First-principles data

Task: estimate the HSE06 result for Mg on Sc's site in cubic Sc2O3 (Ia-3) (remark: shallow levels aren't counted).
Answer: lowest stable charge state q_min -1 e

Q: What does HSE06 give for a hafnium–hafnium defect pair (Hf_{Al}–Hf_{Al}) in theta-alumina (remark: the host may rearrange around Hf_Al–Hf_Al(-2); shallow levels aren't counted)?
A: The lowest stable charge state q_min is -2 e.